{"compound": "SrCa4InAl5", "space_group": "P-6m2", "method": "DFT (r2SCAN)", "permittivity at 633 nm (ε1)": -1.1, "permittivity at 633 nm (ε2)": 18}
{"compound": "Ti₄PN₃", "space_group": "P6₃/mmc", "method": "DFT (r2SCAN)", "permittivity at 633 nm (ε1)": -16, "permittivity at 633 nm (ε2)": 15}
{"compound": "La3NiRh2InSn2", "space_group": "Amm2", "method": "DFT (r2SCAN)", "permittivity at 633 nm (ε1)": 0.75, "permittivity at 633 nm (ε2)": 22}
{"compound": "MnNi₃Ga₂", "space_group": "P4/mmm", "method": "DFT (r2SCAN)", "permittivity at 633 nm (ε1)": -2.7, "permittivity at 633 nm (ε2)": 11}
{"compound": "BaPd₃P₂", "space_group": "C2/m", "method": "DFT (r2SCAN)", "permittivity at 633 nm (ε1)": -2.5, "permittivity at 633 nm (ε2)": 10}
{"compound": "Sc4RhZn2In", "space_group": "R-3m", "method": "DFT (r2SCAN)", "permittivity at 633 nm (ε1)": 1.4, "permittivity at 633 nm (ε2)": 14}
{"compound": "NiPdAg", "space_group": "P4/nmm", "method": "DFT (r2SCAN)", "permittivity at 633 nm (ε1)": -10, "permittivity at 633 nm (ε2)": 16}
{"compound": "Ba₂Pd₆ZnGe", "space_group": "C2/m", "method": "DFT (r2SCAN)", "permittivity at 633 nm (ε1)": 3.0, "permittivity at 633 nm (ε2)": 19}
{"compound": "BaIn₆", "space_group": "Cmcm", "method": "DFT (r2SCAN)", "permittivity at 633 nm (ε1)": -8.6, "permittivity at 633 nm (ε2)": 31}
{"compound": "LaAu2Zn", "space_group": "Cmcm", "method": "DFT (r2SCAN)", "permittivity at 633 nm (ε1)": -9.1, "permittivity at 633 nm (ε2)": 13}
{"compound": "ScCo₆Si₆", "space_group": "P6/mmm", "method": "DFT (r2SCAN)", "permittivity at 633 nm (ε1)": -0.39, "permittivity at 633 nm (ε2)": 9.4}
{"compound": "Ir₂GeSb", "space_group": "Pmc2₁", "method": "DFT (r2SCAN)", "permittivity at 633 nm (ε1)": 16, "permittivity at 633 nm (ε2)": 18}
{"compound": "La₂CuSiN", "space_group": "P2₁/m", "method": "DFT (r2SCAN)", "permittivity at 633 nm (ε1)": 5.7, "permittivity at 633 nm (ε2)": 10}
{"compound": "Ti₅P₂Te₄", "space_group": "R3̄m", "method": "r²SCAN+rVV10", "permittivity at 633 nm (ε1)": 2.9, "permittivity at 633 nm (ε2)": 16}
{"compound": "HfNiCu", "space_group": "Cmmm", "method": "DFT (r2SCAN)", "permittivity at 633 nm (ε1)": 11, "permittivity at 633 nm (ε2)": 16}
{"compound": "BaBi3", "space_group": "Cmcm", "method": "r²SCAN+rVV10", "permittivity at 633 nm (ε1)": -6.0, "permittivity at 633 nm (ε2)": 8.2}
{"compound": "Ba2Sn2Sb2As", "space_group": "C2/m", "method": "r²SCAN+rVV10", "permittivity at 633 nm (ε1)": 8.6, "permittivity at 633 nm (ε2)": 11}
{"compound": "Sr2Mg3Zn", "space_group": "R-3m", "method": "DFT (r2SCAN)", "permittivity at 633 nm (ε1)": -13, "permittivity at 633 nm (ε2)": 6.8}
{"compound": "Sc₈CAs₃S₃", "space_group": "R3̄m", "method": "DFT (r2SCAN)", "permittivity at 633 nm (ε1)": 6.1, "permittivity at 633 nm (ε2)": 5.3}
{"compound": "SrTi₂Ir₂", "space_group": "I4/mmm", "method": "DFT (r2SCAN)", "permittivity at 633 nm (ε1)": 5.9, "permittivity at 633 nm (ε2)": 16}
{"compound": "Hf6CuBi2", "space_group": "P-62m", "method": "DFT (r2SCAN)", "permittivity at 633 nm (ε1)": 3.7, "permittivity at 633 nm (ε2)": 19}
{"compound": "V5FeIr4", "space_group": "P4/mmm", "method": "DFT (r2SCAN)", "permittivity at 633 nm (ε1)": 6.7, "permittivity at 633 nm (ε2)": 31}
{"compound": "ScTi₃Sn₂N₂", "space_group": "P3m1", "method": "DFT (r2SCAN)", "permittivity at 633 nm (ε1)": 0.57, "permittivity at 633 nm (ε2)": 19}
{"compound": "koutekite (Cu₅As₂)", "method": "DFT (r2SCAN)", "permittivity at 633 nm (ε1)": 8.8, "permittivity at 633 nm (ε2)": 15}